Rb2Mg(TeO3)2 (R-3m) by r2SCAN -> quadrupole coupling size (O) 6.33 MHz, highest NQR line (O) 1.90 MHz